Calculations on the gas-phase dissociative electron attachment e⁻ + 1-C4H8 → CH3CH2CHCH + H⁻ (parent molecule: 1-butene) with CCSD(T)//ωB97X-D3(BJ) (remark: not checked against measurements) yield a 0 K thermochemical threshold energy of 3.99 eV. Calculations on BuPO3H2 adsorbed on hydroxylated monoclinic HfO2(-111), with 2.3 terminal OH and 2.3 bridging OH per nm² (0.76 intact molecules per nm²) with r2SCAN+rVV10 (remark: at best metastable, as a reacted form is lower in r2SCAN+rVV10) yield a surface distortion energy of 0.61 eV, a molecular deformation energy on adsorption of 0.57 eV, an E_int between the deformed adsorbate and surface of -3.84 eV and a change in nonlocal dispersion energy on adsorption of -0.55 eV. Calculations on the point defect C_O in monoclinic ZrO2 (P21/c) (charge +1, spin 1/2, on the O site with 3 Zr at a mean 2.09 Å, about C1 symmetry, nucleus: O with 4 Zr at 2.12 to 2.30 Å, 2.6 Å from the atom with the most spin) with r2SCAN on HSE06 geometries (remark: this charge is never the stable one) yield a spin-up minus spin-down electron count in the atom's Voronoi cell of 0.024 electrons. With HSE, we obtain for an O atom (bonded to 2 Si at 1.62 Å with an angle of 148°; 2.4 Å from the defect's centre; 5.5 Å into the amorphous SiO2 from the interface) at an O vacancy (charge 0; 4.5 Å into the amorphous SiO2 from the interface) in a stack of SiO2 on strained Si0.75Ge0.25(001) lattice-matched in plane to Si (remark: one small model of the interface; the alloy is an ordered stand-in) a net charge on O from ground-state IAO population analysis of -0.92 e. With rev-vdW-DF2//r2SCAN+rVV10, we obtain for tetrakis(ethylmethylamido)hafnium adsorbed on a full inhibitor layer of acetylacetone (enol) (bound by Hacac → C5H7O2* + ½ H2; 2.5 per nm²) on Ru (0001), bare (1.57 nm² of surface per supercell) (remark: not checked against measurements) a ΔE_ads for the molecularly adsorbed state (negative = stable) of -0.99 eV. With scalar-relativistic r2SCAN, we obtain for the Be–Os pair (neutral atoms, isolated) (lowest-lying state found, unrestricted orbitals) a N↑ − N↓ at 0.15 Å separation of 0.00, a N↑ − N↓ at 0.2 Å separation of 0.00, a N↑ − N↓ at 0.25 Å separation of 0.00, a N↑ − N↓ at 0.3 Å separation of 0.00, a N↑ − N↓ at 0.35 Å separation of 0.00 and a N↑ − N↓ at 0.4 Å separation of 0.00. With r2SCAN+rVV10, we obtain for the 10-cation-layer free-standing (0001) slab of hexagonal wurtzite GaN (P63mc) (no adsorbates) (remark: not checked against measurements; the relaxation didn't fully converge) a cation layer 1 effective coordination number (layers numbered from the +P face) of 3.0, a cation layer 2 effective coordination number (layers numbered from the +P face) of 4.0, a cation layer 3 effective coordination number (layers numbered from the +P face) of 4.0, a cation layer 4 effective coordination number (layers numbered from the +P face) of 4.0, a cation layer 5 effective coordination number (layers numbered from the +P face) of 4.0 and a cation layer 6 effective coordination number (layers numbered from the +P face) of 4.0. With r2SCAN+rVV10, we obtain for a capacitor at V = 0 (film: wurtzite Al0.67Sc0.33N (0001), both electrodes: TiN (111) with Ti termination) (8 cation planes thick, ordered alloy with zigzag chains of the rarer cation, rock-salt TiN strained to fit the film, abrupt single-domain model, with 1 N added for each outermost cation at its top interface, polarized toward the top interface, at the interface that the polarization points away from) (remark: not checked against measurements; the electrode is strained by up to 5.6%) a surface density of contacts between the film's Sc and the electrode's Ti of 14.5 per nm², a closest Sc(film)···Ti(electrode) contact of 2.69 Å and a mean contact distance d(Sc_film–Ti_electrode) of 3.18 Å.